Simulation summary

| Crystal | System | Functional | Migration barrier (within the (0 0 1) plane) [eV] |
|---|---|---|---|
| AlN | C_i migration, 2+ charge state | DFT-HSE06 | 1.40 |